Simulation summary

| formula | space group | case | functional | remark | result |
|---|---|---|---|---|---|
| CdZnAl4O8 | F-43m | +4.5% uniaxial strain along [110], other dimensions held | PBE | - | energy difference ΔE with respect to the unstrained lattice 18.09 meV/atom; σ (uniaxial, tension positive) 12.40 GPa |
| cadmium selenide (CdSe) | - | 2D slab | PBE | doubtful | valence band maximum below the vacuum level 6.0 eV |